First-principles data

| formula | case | functional | remark | result |
|---|---|---|---|---|
| dangling bond on an N atom bonded to three Ga, near the Al₂O₃–GaN(0001) interface | 1.3 Å deep in GaN, interface 2, N-face (0001̄) GaN/Al₂O₃ | TASK | one site in one model; the same calculation in HSE06 failed its lab check on Si and SiC | (0/-1) charge transition level above the VBM of GaN 0.79 eV |
| N vacancy close to the SiO₂/GaN interface for the two polar orientations of GaN | 5.9-Å depth in GaN relative to interface 2, (0001̄) (N-polar) GaN face adjoining SiO₂, bonded to 4 Ga atoms | HISS | one site in one model; the same calculation in HSE06 missed its lab check | (+1/0) charge transition level above the VBM of GaN 3.53 eV; (0/-1) charge transition level above the VBM of GaN 3.60 eV |
| Si dangling bond (backed by three N) with P in place of the Si near the interface of Si3N4 on the polar faces of GaN | interface 2, GaN (0001̄) (N face)/amorphous Si₃N₄, d = 1.0 Å into the Si₃N₄ | TASK | one site in one model; the glass itself may hold the carrier; the same calculation in HSE06 missed its lab check | (0/-1) charge transition level above the VBM of GaN 3.05 eV |